Relaxed structures from a DFT study of Mg on Si's site at the perfect screw dislocation in SiC (F-43m)

They can include metastable forms and reference structures, such as a clean host or a free molecule. Learned potentials proposed many of the starting structures, and made any amorphous part.

The defect in the dipole's cell (C288MgSi287, charge -2), relaxed in r2SCAN:
576
Lattice="16.3671 -15.1168 1.5399 15.8743 15.1168 -1.5401 0 0 12.3218" pbc="T T T"
Si 23.154 7.874 -0.739
C 10.642 7.19 -0.573
C 21.36 7.277 -0.587
Si 10.643 5.31 -0.522
Si 12.424 7.832 -0.467
Si 19.551 10.425 -0.457
C 14.237 4.705 -0.384
C 19.582 4.759 -0.44
Si 16.013 5.355 -0.379
C 16.002 7.242 -0.411
Si 17.781 7.89 -0.439
C 12.423 9.709 -0.438
C 17.772 9.778 -0.397
Si 14.192 10.368 -0.365
Si 14.265 2.82 -0.275
C 14.178 12.248 -0.252
Si 15.933 12.911 -0.219
C 10.923 -0.39 0.049
Si 31.326 0.3 0.026
C 15.884 14.795 -0.022
Si 4.421 0.37 0.071
C 19.765 -2.812 0.303
Si 10.877 -2.279 0.298
Si 21.547 -2.156 0.348
C 4.374 2.25 0.301
Si 27.64 2.794 0.389
C 9.127 -2.987 0.527
Si 6.145 2.871 0.505
Si 9.094 -4.815 0.607
C 25.869 2.318 0.563
C 6.143 4.756 0.582
C 23.403 -5.342 0.658
Si 24.066 5.356 0.717
C 7.283 -5.356 0.847
Si 7.938 5.345 0.812
C 7.944 7.23 0.766
C 24.061 7.248 0.752
Si 25.19 -4.709 0.89
C 22.259 4.788 0.927
Si 9.737 7.839 0.919
C 25.17 -2.781 0.956
Si 22.264 2.919 0.995
Si 20.466 7.906 0.99
C 20.461 9.8 1.038
Si 5.421 -2.135 1.148
C 8.271 -0.459 1.123
C 9.805 2.146 1.074
C 11.553 4.683 1.064
Si 13.334 5.326 1.13
Si 18.689 5.381 1.109
C 13.325 7.209 1.091
C 18.681 7.27 1.084
Si 15.102 7.86 1.129
Si 11.525 10.345 1.088
C 3.651 -2.798 1.204
Si 26.969 -2.193 1.218
C 20.49 2.253 1.211
Si 11.576 2.797 1.176
C 16.91 4.735 1.17
C 15.094 9.743 1.166
Si 16.865 10.397 1.17
C 15.165 2.192 1.302
Si 16.934 2.847 1.277
C 16.841 12.282 1.285
Si 20.49 0.361 1.441
C 18.748 -0.292 1.53
Si 9.948 0.268 1.462
Si 15.227 0.306 1.506
C 13.473 -0.35 1.555
C 26.956 -0.395 1.616
C 5.319 -0.254 1.579
Si 1.749 0.339 1.554
Si 28.649 0.271 1.586
Si 13.519 -2.235 1.747
C 15.406 -12.925 1.763
Si 17.166 -12.27 1.779
C 17.082 -2.833 1.764
Si 18.852 -2.174 1.776
C 28.608 2.171 1.845
Si 3.471 2.876 1.844
C 17.153 -10.381 1.884
Si 13.572 -9.788 1.929
Si 18.927 -9.734 1.942
Si 15.345 -7.255 1.924
C 15.337 -5.367 1.884
Si 17.112 -4.719 1.879
C 11.755 -2.885 1.854
C 11.805 -10.411 2.004
C 13.571 -7.895 1.963
C 18.925 -7.846 1.967
C 20.707 -5.316 2.01
Si 11.764 -4.771 1.962
C 22.508 -2.79 2.036
Si 8.18 -2.247 2.014
Si 9.983 -7.281 2.133
Si 20.709 -7.204 2.06
C 9.985 -5.399 2.128
Si 22.503 -4.685 2.134
Si 6.998 0.447 2.107
C 7.053 2.31 2.098
Si 24.999 2.854 2.125
C 24.964 4.748 2.215
Si 23.156 7.886 2.345
Si 6.377 -4.692 2.45
Si 23.147 0.448 2.446
C 8.858 4.698 2.426
C 26.107 -5.402 2.452
C 6.386 -2.79 2.543
C 23.178 2.316 2.491
Si 8.858 2.808 2.493
Si 21.367 5.394 2.505
C 10.638 7.205 2.507
C 21.363 7.282 2.498
Si 24.315 -2.224 2.551
C 19.583 4.762 2.643
Si 10.645 5.319 2.558
Si 12.424 7.834 2.613
Si 17.78 7.887 2.641
C 12.419 9.711 2.643
Si 19.55 10.42 2.623
C 27.89 -2.909 2.737
Si 19.6 2.875 2.746
C 14.233 4.699 2.695
Si 16.011 5.352 2.701
C 16.002 7.238 2.669
C 17.772 9.774 2.683
Si 14.191 10.367 2.716
Si 2.728 -2.175 2.811
Si 29.642 -2.232 2.847
C 12.481 2.159 2.779
C 17.829 2.226 2.837
Si 14.257 2.813 2.806
C 14.174 12.25 2.831
Si 15.933 12.911 2.865
C 21.449 -0.252 2.999
Si 12.535 0.279 3.044
Si 17.873 0.339 3.035
C 10.731 -0.374 3.134
C 2.634 -0.292 3.061
C 16.124 -0.321 3.074
C 29.63 -0.348 3.063
Si 26.106 0.264 3.131
Si 31.356 0.306 3.098
Si 4.365 0.361 3.144
C 15.884 14.796 3.07
C 18.076 -12.891 3.296
Si 14.492 -12.303 3.339
C 14.419 -2.863 3.303
Si 16.183 -2.206 3.269
C 14.481 -10.407 3.444
Si 16.252 -9.762 3.434
C 18.017 -5.336 3.446
Si 14.44 -4.749 3.416
C 19.772 -2.797 3.381
Si 10.834 -2.25 3.378
Si 21.552 -2.13 3.431
C 4.372 2.252 3.382
Si 27.691 2.796 3.439
C 19.828 -10.357 3.49
C 16.247 -7.871 3.464
Si 12.67 -7.281 3.52
Si 18.025 -7.225 3.49
C 12.667 -5.394 3.488
Si 19.8 -4.687 3.504
C 24.405 -0.45 3.459
Si 10.888 -9.796 3.588
Si 21.607 -9.723 3.627
C 10.89 -7.909 3.63
C 21.608 -7.844 3.634
C 9.045 -2.814 3.604
C 25.919 2.162 3.56
Si 6.135 2.926 3.595
C 23.407 -5.361 3.738
Si 9.064 -4.739 3.685
C 6.138 4.784 3.67
Si 23.401 -7.241 3.79
Si 24.058 5.36 3.796
C 7.944 7.231 3.849
C 24.057 7.251 3.837
C 7.278 -5.337 3.93
Si 7.941 5.348 3.895
Si 25.221 -4.807 3.971
C 25.254 -2.982 4.042
C 22.262 4.763 4.013
Si 9.739 7.832 4.018
Si 22.275 2.868 4.076
C 11.547 4.672 4.143
Si 20.46 7.906 4.072
C 20.454 9.793 4.121
Si 5.423 -2.156 4.226
C 9.785 2.117 4.177
Si 13.331 5.319 4.21
Si 18.686 5.38 4.19
C 13.325 7.201 4.169
C 18.678 7.268 4.166
Si 15.102 7.857 4.208
C 15.096 9.741 4.244
Si 11.522 10.338 4.175
Si 16.868 10.397 4.249
C 3.652 -2.809 4.283
Si 27.009 -2.27 4.28
C 20.493 2.25 4.288
Si 11.566 2.781 4.263
C 16.908 4.735 4.251
C 15.163 2.192 4.38
Si 16.932 2.848 4.356
C 16.847 12.283 4.364
Si 20.548 0.366 4.505
C 13.47 -0.353 4.603
C 27.046 -0.386 4.577
C 5.262 -0.288 4.635
C 18.777 -0.285 4.6
Si 1.754 0.339 4.649
Si 15.221 0.305 4.569
Si 28.743 0.274 4.644
Si 6.98 0.419 4.623
Si 9.9 0.243 4.721
C 15.417 -12.92 4.84
C 17.086 -2.83 4.846
Si 13.514 -2.239 4.815
Si 17.175 -12.268 4.859
C 11.75 -2.892 4.912
Si 18.857 -2.168 4.857
C 28.622 2.165 4.914
Si 3.472 2.876 4.928
C 17.157 -10.379 4.965
Si 13.575 -9.79 5.009
Si 18.929 -9.735 5.023
C 13.569 -7.899 5.045
C 18.924 -7.849 5.047
Si 15.346 -7.256 5.005
C 15.337 -5.367 4.967
Si 11.762 -4.775 5.031
Si 17.114 -4.717 4.961
C 11.798 -10.424 5.085
Si 20.707 -7.213 5.139
C 20.7 -5.328 5.088
C 22.488 -2.823 5.095
C 24.381 -0.465 5.134
Si 9.98 -7.283 5.196
C 9.981 -5.4 5.179
Si 22.491 -4.707 5.208
C 7.042 2.241 5.156
Si 24.968 2.797 5.194
Si 8.173 -2.298 5.272
C 24.965 4.702 5.266
Si 23.152 7.877 5.426
Si 6.366 -4.706 5.54
Si 24.301 -2.295 5.459
C 8.849 4.689 5.505
C 26.106 -5.411 5.565
C 6.367 -2.817 5.646
C 8.264 -0.468 5.61
C 23.159 2.251 5.591
Si 8.838 2.799 5.571
Si 10.643 5.306 5.639
Si 21.362 5.395 5.576
C 10.642 7.184 5.587
C 21.359 7.279 5.576
C 19.581 4.759 5.722
Si 12.426 7.825 5.691
Si 17.78 7.89 5.723
C 12.426 9.699 5.715
Si 19.551 10.426 5.705
C 27.879 -2.903 5.83
Si 19.599 2.871 5.823
C 14.236 4.704 5.777
Si 16.012 5.355 5.782
C 16.002 7.241 5.75
C 17.772 9.778 5.765
Si 14.194 10.362 5.794
Si 2.735 -2.17 5.89
Si 29.638 -2.241 5.936
C 12.498 2.163 5.861
C 17.826 2.224 5.916
Si 14.264 2.82 5.886
C 14.181 12.244 5.906
Si 15.937 12.908 5.942
Si 26.027 0.237 6.039
C 2.67 -0.286 6.147
C 16.11 -0.321 6.149
C 21.367 -0.297 6.096
Si 12.617 0.279 6.122
Si 17.871 0.337 6.103
Si 23.091 0.425 6.109
C 15.892 14.793 6.138
C 10.922 -0.39 6.21
C 29.602 -0.358 6.159
Si 31.344 0.302 6.19
Si 4.425 0.37 6.233
Si 16.177 -2.206 6.347
C 18.077 -12.89 6.38
Si 14.506 -12.3 6.418
C 14.409 -2.861 6.382
C 14.482 -10.409 6.524
Si 16.253 -9.763 6.514
C 16.246 -7.875 6.545
C 18.014 -5.342 6.527
Si 14.433 -4.749 6.496
C 19.766 -2.813 6.462
Si 10.876 -2.279 6.46
Si 21.544 -2.161 6.514
C 4.374 2.25 6.463
Si 27.68 2.773 6.51
C 19.828 -10.356 6.573
Si 12.663 -7.283 6.601
Si 18.023 -7.229 6.571
C 12.657 -5.392 6.569
Si 19.795 -4.698 6.585
C 25.898 2.119 6.605
Si 10.883 -9.806 6.665
Si 21.605 -9.718 6.718
C 10.879 -7.908 6.709
C 21.607 -7.839 6.719
C 9.127 -2.986 6.69
Si 6.145 2.87 6.666
C 6.142 4.754 6.743
C 23.4 -5.351 6.818
Si 9.093 -4.815 6.77
Si 23.402 -7.237 6.873
Si 24.065 5.342 6.872
C 7.941 7.224 6.927
C 24.062 7.236 6.913
C 7.282 -5.354 7.013
Si 7.936 5.34 6.973
Si 25.189 -4.744 7.055
C 25.169 -2.834 7.117
C 22.257 4.787 7.086
Si 9.737 7.828 7.081
C 9.804 2.145 7.236
Si 22.263 2.923 7.154
C 11.552 4.683 7.226
C 18.68 7.269 7.246
Si 20.463 7.907 7.152
C 20.46 9.8 7.2
Si 11.523 10.331 7.237
Si 5.421 -2.134 7.31
C 8.271 -0.458 7.285
Si 11.576 2.797 7.337
C 16.909 4.734 7.332
Si 13.333 5.326 7.292
Si 18.688 5.38 7.271
C 13.323 7.209 7.253
Si 15.101 7.859 7.291
C 15.092 9.743 7.328
Si 16.864 10.396 7.332
C 3.652 -2.799 7.367
Si 26.961 -2.256 7.362
C 20.492 2.248 7.367
Si 16.933 2.847 7.438
C 16.84 12.281 7.447
C 15.164 2.192 7.463
C 26.85 -0.386 7.603
Si 9.947 0.268 7.624
Si 20.484 0.353 7.597
C 13.472 -0.351 7.716
C 5.32 -0.254 7.741
C 18.744 -0.295 7.684
Si 1.754 0.337 7.715
Si 15.226 0.306 7.667
Si 28.647 0.266 7.722
C 15.411 -12.925 7.924
Si 17.172 -12.27 7.942
C 17.08 -2.836 7.924
Si 13.518 -2.237 7.908
Si 18.849 -2.179 7.937
C 17.153 -10.382 8.046
C 15.333 -5.372 8.045
Si 17.109 -4.722 8.04
C 11.754 -2.888 8.015
C 28.593 2.155 7.995
Si 3.47 2.874 8.006
Si 13.569 -9.8 8.089
Si 18.926 -9.736 8.104
C 13.564 -7.907 8.123
C 18.923 -7.849 8.128
Si 15.342 -7.261 8.084
Si 11.763 -4.774 8.124
C 11.789 -10.442 8.159
Si 20.706 -7.21 8.222
C 20.7 -5.324 8.171
C 22.494 -2.807 8.189
Si 8.18 -2.246 8.175
Si 9.982 -7.288 8.294
C 9.984 -5.404 8.29
Si 22.494 -4.699 8.295
Si 6.998 0.447 8.27
C 7.053 2.31 8.259
Si 24.984 2.788 8.3
C 24.976 4.692 8.344
Si 23.155 7.883 8.502
C 26.105 -5.42 8.614
Si 6.376 -4.691 8.612
Si 23.104 0.444 8.576
C 8.858 4.697 8.588
C 6.385 -2.789 8.705
Si 24.299 -2.258 8.691
C 23.168 2.307 8.653
Si 8.858 2.807 8.655
Si 10.645 5.319 8.721
Si 21.365 5.393 8.666
C 10.637 7.204 8.671
C 21.361 7.28 8.658
C 19.582 4.76 8.802
C 16.001 7.238 8.83
Si 12.421 7.838 8.775
Si 17.779 7.887 8.803
C 12.414 9.717 8.804
C 17.77 9.774 8.845
Si 19.548 10.42 8.785
C 27.886 -2.929 8.871
C 12.481 2.16 8.941
Si 19.601 2.872 8.907
C 14.233 4.7 8.858
Si 16.01 5.352 8.863
Si 14.186 10.37 8.876
Si 2.726 -2.176 8.973
Si 29.635 -2.239 9.001
C 17.829 2.224 8.997
Si 14.257 2.813 8.967
C 14.165 12.252 8.989
Si 15.925 12.911 9.025
C 29.615 -0.355 9.195
C 2.633 -0.293 9.223
C 16.123 -0.323 9.234
C 21.428 -0.261 9.155
Si 12.535 0.279 9.205
Si 17.873 0.336 9.195
Si 31.344 0.302 9.246
C 15.87 14.795 9.225
C 10.731 -0.374 9.295
Si 26.066 0.22 9.303
Si 4.364 0.361 9.306
Si 16.182 -2.209 9.43
C 18.075 -12.893 9.459
Si 14.489 -12.311 9.5
C 14.418 -2.867 9.464
C 19.766 -2.804 9.541
Si 10.834 -2.251 9.539
C 24.356 -0.492 9.511
C 4.371 2.251 9.544
C 14.473 -10.417 9.605
Si 16.247 -9.768 9.596
C 16.241 -7.877 9.625
C 12.664 -5.401 9.649
C 18.011 -5.342 9.607
Si 14.437 -4.754 9.577
Si 21.548 -2.144 9.597
Si 27.676 2.773 9.615
C 19.826 -10.36 9.652
Si 10.889 -9.816 9.749
Si 12.666 -7.29 9.683
Si 18.02 -7.23 9.651
Si 19.794 -4.695 9.666
C 25.912 2.124 9.732
Si 21.604 -9.727 9.788
C 10.887 -7.926 9.789
C 21.604 -7.85 9.795
Si 9.064 -4.742 9.846
C 9.045 -2.816 9.764
Si 6.134 2.925 9.757
C 6.138 4.784 9.831
C 23.398 -5.373 9.898
Si 24.058 5.346 9.949
Si 23.397 -7.247 9.951
C 7.943 7.232 10.011
C 24.058 7.241 9.984
C 7.278 -5.339 10.089
Si 25.211 -4.815 10.13
Si 7.94 5.35 10.056
C 25.239 -3.001 10.183
Si 22.275 2.868 10.247
C 22.261 4.76 10.169
Si 9.736 7.839 10.181
Si 20.461 7.905 10.233
C 9.785 2.118 10.338
C 11.547 4.674 10.306
C 13.323 7.207 10.331
C 18.678 7.267 10.326
C 20.453 9.792 10.281
Si 11.516 10.351 10.343
C 3.651 -2.809 10.445
Si 27.007 -2.291 10.421
Si 5.422 -2.156 10.388
C 20.493 2.248 10.448
Si 11.566 2.782 10.424
C 16.909 4.734 10.412
Si 13.33 5.322 10.372
Si 18.687 5.379 10.351
Si 15.101 7.86 10.37
C 15.093 9.744 10.406
Si 16.866 10.399 10.41
C 15.164 2.192 10.541
Si 16.933 2.847 10.517
C 16.842 12.285 10.524
C 27.085 -0.498 10.579
Si 15.223 0.304 10.73
Si 20.544 0.364 10.673
C 13.471 -0.354 10.764
C 5.261 -0.289 10.798
C 18.774 -0.288 10.761
Si 28.691 0.242 10.799
Si 1.744 0.337 10.808
Si 6.979 0.42 10.786
Si 9.901 0.243 10.882
C 15.404 -12.927 11.003
Si 17.165 -12.273 11.021
C 17.084 -2.833 11.007
Si 13.514 -2.24 10.976
Si 18.855 -2.172 11.018
C 17.151 -10.385 11.125
C 15.335 -5.371 11.128
Si 17.111 -4.72 11.123
C 11.75 -2.893 11.072
C 24.207 -0.514 11.097
C 28.591 2.147 11.09
Si 3.469 2.875 11.089
C 11.791 -10.439 11.247
Si 13.567 -9.8 11.174
Si 18.924 -9.739 11.184
C 13.565 -7.906 11.207
C 18.919 -7.855 11.208
Si 15.342 -7.26 11.167
C 20.69 -5.342 11.249
Si 11.761 -4.778 11.191
Si 20.701 -7.219 11.3
C 9.981 -5.404 11.337
C 22.463 -2.856 11.254
C 7.043 2.242 11.317
Si 9.98 -7.288 11.355
Si 22.48 -4.719 11.37
Si 8.173 -2.299 11.432
Si 24.964 2.806 11.425
C 24.958 4.721 11.419
Si 24.279 -2.269 11.577
C 26.102 -5.403 11.728
Si 6.366 -4.707 11.699
Si 8.839 2.8 11.733
C 8.85 4.691 11.667
Si 21.366 5.393 11.738
C 6.367 -2.818 11.806
C 8.264 -0.468 11.77
C 23.147 2.256 11.759
C 27.872 -2.9 12
C 12.499 2.164 12.022
Si 19.601 2.871 11.985
Si 2.731 -2.17 12.051
Si 29.625 -2.237 12.099
C 17.828 2.224 12.077
Mg 25.95 0.254 12.225
Si 23.106 0.404 12.186
C 29.588 -0.36 12.32
C 2.663 -0.286 12.306
C 16.112 -0.321 12.311
C 21.359 -0.286 12.271
Si 12.618 0.279 12.283
Si 17.873 0.336 12.266
C 18.072 -12.892 12.54
C 14.41 -2.86 12.543
Si 16.178 -2.206 12.509
Si 14.479 -12.313 12.587
C 14.476 -10.416 12.686
C 19.827 -10.356 12.733
Si 16.247 -9.768 12.676
C 16.244 -7.877 12.706
Si 18.021 -7.23 12.731
C 12.657 -5.391 12.73
C 18.013 -5.343 12.688
Si 14.434 -4.748 12.657
Si 19.795 -4.698 12.745
Si 10.882 -9.804 12.834
Si 12.663 -7.281 12.764
Si 21.605 -9.716 12.879
C 10.879 -7.904 12.869
C 21.608 -7.837 12.88
Si 23.405 -7.229 13.034
